[RPBE] Mn₅Si₃B (112̄2) surface (P6₃/mcm) (remark: on (11−22), next to Mn and Si): DFT-RPBE CO dissociation barrier starting from the gas-phase molecule = 0.82 eV, RPBE energy barrier for CO dissociation from the molecularly adsorbed state = 2.30 eV, transition-state energy ETS for dissociative adsorption of CO with the RPBE functional = 0.82 eV
[RPBE] WSi (001) surface (P4/nmm) (remark: on (001), C nearest to Si and W, O to Si): DFT-RPBE CO dissociation barrier starting from the gas-phase molecule = 0.26 eV